Calculated properties

formula  space group  system  functional  remark  result
WNi8  I4/mmm  (001) surface plane, d_slab = 7.1 Å  PBEsol  -  E_surf 2.91 J/m²
MnAu2Ga  Fm-3m  -  HSE06  doubtful: it includes the strain energy of another functional's geometry  ΔE_f -0.26 eV per atom
Mn3Fe6CoNi5  Cm  -  PET-OMat-S (machine-learned potential)  -  arithmetic mean of the Voigt and Reuss shear moduli 92.77 GPa; E_Hill 211.8 GPa; highest zone-center phonon frequency of the computed cell 287.8 1/cm; enthalpy of mixing ΔH_mix from the R-3m end members MnFe2Co2 and MnFe2Ni2 -0.145 meV/atom; Voigt-Reuss-Hill Poisson ratio ν_VRH 0.141; polycrystalline longitudinal sound velocity 5.049 km/s
Mn4FePtNi4  -  (110) film, about 9 Å thick (on the ordered crystal's own axes)  HISS  -  density of states N(E) averaged over approximately E_F ± 0.2 eV 0.164 states/eV per atom; DOS spin polarization near E_F 17.94 %; maximum local spin moment 4.367 μ_B
Pd2CuIn4  R-3m  -  optPBE-vdW  -  density of states N(E) averaged over approximately E_F ± 0.4 eV 0.431 states/eV per atom
Sr2CoAuN  P4/mmm  point defect Ag_{Au}, 1/6 substitution  LDA  doubtful: it includes the strain energy of another functional's geometry  ΔE_sub 0.92 eV
HfZrPt2  P4mm  -  WC  -  density of states N(E) averaged over approximately E_F ± 0.4 eV 0.828 states/eV per atom
Co7NiSiGe3  Pm  point defect Ga_{Ge} (site 3 of 3), 1/6 substitution  PBEsol  -  ΔE_sub 0.20 eV
AgCu5  Amm2  -  MACE-MPA-0 (machine-learned potential)  -  atomic volume 13.1 Å^3/atom
BaFe2P2O8  R-3  point defect Sn_{P}, x_Sn = 12.5%  PBEsol  -  net magnetic moment of the simulation cell (spin only) 33 μ_B; maximum local spin moment 3.535 μ_B
Zr3RuFe2  P4/mmm  -  r2SCAN  -  density of states N(E) averaged over approximately E_F ± 0.2 eV 0.724 states/eV per atom; DOS spin polarization near E_F -34.17 %; maximum local spin moment 1.912 μ_B
β-TaNO  P21/c  Li substituting for Ta, 1 in 8  PBEsol  -  ΔE_sub 6.50 eV
BaSn2Te3  C2/c  (100) surface plane, d_slab = 14.0 Å  TPSS  doubtful: it includes the strain energy of another functional's geometry  E_surf 0.21 J/m²
Fe2Ni3Cu  P4/mmm  (101) surface plane, d_slab = 12.1 Å  r2SCAN  -  density of states N(E) averaged over approximately E_F ± 0.2 eV 0.679 states/eV per atom; DOS spin polarization near E_F -53.57 %; maximum local spin moment 3.166 μ_B
palmierite-type Ba3P2O8  -  point defect As_{P}, 1/8 substitution  HSE06  -  calculated maximum bandgap in the neighbourhood of the Fermi energy 6.939 eV; calculated occupied-unoccupied gap 6.939 eV
KNaZnO2  C2/c  (001) surface plane, d_slab = 8.9 Å  HSE06  -  calculated direct gap E_g,dir 2.998 eV
Rh3Ni4  I4/mmm  (101) surface plane, d_slab = 7.8 Å  LDA  -  density of states N(E) averaged over approximately E_F ± 0.2 eV 2.011 states/eV per atom; DOS spin polarization near E_F -26.97 %; maximum local spin moment 0.733 μ_B
La2PdCuO6  -  film, in (11-20) orientation,, approximately 8 Å thick  MGGAC  doubtful  work function φ 5.83 eV
Co3Ni2O8  C2/m  (100) surface, 4.4 Å film  r2SCAN  -  mean nearest-neighbor separation 1.826 angstrom; vertical distance between the film's topmost and bottommost nuclei 3.144 angstrom; shortest interatomic distance d_min 1.807 angstrom
LaTa2Ru3  P4/mmm  -  PBEsol  -  ΔE_f -0.30 eV per atom
TiNi4P2  P42/mnm  -  PBEsol  -  elastic constant C33 311.1 GPa; elastic constant C44 99.46 GPa; Voigt-Reuss-Hill Poisson ratio ν_VRH 0.332; polycrystalline longitudinal sound velocity 6.748 km/s; polycrystalline shear wave velocity 3.385 km/s; Debye temperature from elastic constants 502.3 K
Mg2NiBr6  C2/m  point defect Te_{Br} (next to 2 Mg and 1 Ni), 1/18 substitution  r2SCAN  -  net magnetic moment of the simulation cell (spin only) 5 μ_B; maximum local spin moment 1.553 μ_B
CdZn6S7  C2  neutral Zn vacancy (site 3 of 3), 28-atom cell  r2SCAN  doubtful: the moment doesn't fit the electron count, so bands are partly filled on this k-mesh  net magnetic moment of the simulation cell (spin only) 1.355 μ_B; maximum local spin moment 0.204 μ_B
In2Al5GaSe4S4  Cm  -  PET-OMAD-S+D3(BJ) (machine-learned potential)  -  K_0 40 GPa